First-principles data

r²SCANh run on Li₂PNO₆ [R32, #155], Pt at the Li position, 12.5% Pt-doped finished: calculated E_LUMO − E_HOMO = 0.000 eV, net spin magnetic moment per cell = 1 μ_B, max. atomic spin moment m_s = 0.863 μ_B
DFT-LDA run on ordered Sn₀.₅Ge₀.₅Se [Pmc2₁, #26], free-standing 2D crystal, 1L nanosheet (remark: doubtful) finished: electron affinity χ = 4.02 eV
MACE-MPA-0 (machine-learned potential) run on ZnYPO [R3̄m, #166], (112̄0) surface plane, t_film = 3.8 Å finished: surface energy per unit area = 0.87 J m-2
DFT (PBEsol) run on MnFe2Ni3 [P2/m], (001) surface, 12.2 Å film finished: surface energy per unit area = 2.53 J m-2
PET-OMAD-S (machine-learned potential) run on LiZn [P4/mmm], neutral Li vacancy, 32-atom cell, Zn-rich finished: defect formation energy = 0.78 eV
DFT (PBEsol) run on Y2GaN3 [R3] finished: heat of formation = -1.20 eV/atom
MEAM (force field) run on MoPt [Pmma], (001) surface, 14.7 Å film finished: surface energy per unit area = 2.15 J m-2
PBE0 run on quartz-type GeO₂ finished: calculated band-gap energy = 6.08 eV [experimental value: band gap 6.6 eV (hexagonal, quartz type)]